Simulation summary

When a sheet of InNbO3 (R-3) (1 layer) is calculated with r²SCAN, the theoretical smallest direct gap is 2.785 eV.
When the (100) surface of Ag2H2F5 (Immm) (3.5 Å film) is calculated with LDA (remark: doubtful: it includes the strain energy of another functional's geometry), the surface energy is 0.5 J/m².
When a neutral missing yttrium atom (v$_\text{Y}$) (site 1 of 2) in Y$_{6}$SbTe$_{3}$S$_{2}$ (C2/m) (supercell of 36 atoms) is calculated with r²SCAN, the density of states within about 0.4 eV of the Fermi level is 0.380 states/eV per atom.
When Nb$_{3}$V$_{8}$Mo (P3m1) is calculated with TM, the density of states within about 0.4 eV of the Fermi level is 0.888 states/eV per atom.
When substitutional cadmium on the mercury site (Cd$_\text{Hg}$) in Cu$_{2}$HgSiSeTe$_{3}$ (Cm) (sublattice concentration 1/4) is calculated with HSE06, the substitution energy is -0.6 eV.
When C substituting for N (next to 3 Hf and 3 Zr) in Hf3Zr5N8 (R-3m) (1 in 16) is calculated with r²SCAN+SOC, the density of states within about 0.4 eV of the Fermi level is 0.297 states/eV per atom.
When Sr2Ag3In6 (P-62m) is calculated with SOGGA, the density of states within about 0.4 eV of the Fermi level is 0.412 states/eV per atom.
When Co$_{3}$Pt$_{4}$Ni$_{2}$ (C2/m) is calculated with MACE-MPA-0 (machine-learned potential) (remark: without LO-TO splitting), the highest zone-center phonon frequency is 219 cm⁻¹.
When the (110) face of Pb$_{4}$GeSe$_{5}$ (I4) (13.4 Å slab) is calculated with r²SCAN, the ionization potential is 4.6 eV.
We ran r²SCAN on a neutral missing titanium atom (v$_\text{Ti}$) in TiTaWRu (P4mm) (supercell of 32 atoms) and found that its mean outward shift of the defect site's first shell of neighbours is -0.035 Å and its largest shift of a host atom is 0.101 Å.
We ran PBEsol on Sc$_{3}$InBi$_{2}$O$_{4}$ (Amm2) and found that its transverse speed of sound in a polycrystal is 1.995 km/s and its elastic Debye temperature is 256.5 K.
When Lu$_{2}$Cu$_{2}$SrPbSe$_{6}$ (Amm2) is calculated with r²SCAN, the mean electronic relative permittivity is 8.509 and the long-wavelength refractive index (mean over directions) is 2.917.
When the (001) face of BeTl$_{2}$GeTe$_{4}$ (I$\bar{4}$2m) (16.4 Å slab) is calculated with r²SCAN, the electron affinity is 4.5 eV.
When Pt substituting for Rh in Rh2PdSb (I4/mmm) (1 in 16) is calculated with r²SCAN, the substitution energy is 0.0 eV.
When the (11$\bar{2}$0) face of Pd$_{3}$Au$_{2}$In$_{2}$Sn (R3m) (11.1 Å slab) is calculated with PBEsol (remark: doubtful: the cells may differ in a second way, such as a distortion that only some of them made, so their differences needn't come from the stated change), the density of states within about 0.2 eV of the Fermi level is 0.371 states/eV per atom.
When the neutral Y self-interstitial in YMn4Si2 (Cmmm, orthorhombic) (supercell size: 28 atoms, reference: pure elements) is calculated with LDA (remark: doubtful: it includes the strain energy of another functional's geometry), the formation energy is 5.4 eV.
When the (110) face of TiNi$_{2}$Sn (Fm$\bar{3}$m) (6.4 Å slab) is calculated with r²SCAN+rVV10, the work function is 4.5 eV.
When ZrMo$_{3}$S$_{8}$ (P$\bar{6}$m2) is calculated with r²SCAN+D3(BJ), the density of states within about 0.4 eV of the Fermi level is 0.137 states/eV per atom.
We ran SevenNet-0 (machine-learned potential) on La$_{2}$Y$_{4}$Sn$_{3}$N$_{2}$ (I$\bar{4}$m2) and found that its bulk modulus is 61 GPa.
When the (010) surface of Mg3SeTe2 (Cc) (20.0 Å film) is calculated with HSE06, the theoretical band gap is 3.2 eV.
When InGaSb$_{2}$ (P3m1) is calculated with LDA, the volume is 31 Å³ per atom.
We ran HSE06 on the (110) face of beta-TaNO (10.5 Å slab) and found that its theoretical band gap is 2.9 eV. In experiments on bulk TaNO (P21/c), the band gap is 2.4 eV.
We ran r²SCAN on Mn substituting for Hg in Cu2HgSnTe4 (I-42m) (1 in 4) (remark: doubtful: the moment doesn't fit the electron count, so bands are partly filled on this k-mesh) and found that its net spin moment of the cell is 4.5 μB and its largest spin moment on one atom is 4.468 μB.
We ran r²SCAN on substitutional platinum on the nickel site (Pt$_\text{Ni}$) in Ni$_{2}$As (Fm$\bar{3}$m) (sublattice concentration 1/16) and found that its lattice constant a is 5.456 Å, its mean distance from the doped site to its 4 nearest neighbours is 2.454 Å and its change in volume per atom is 1.974 %.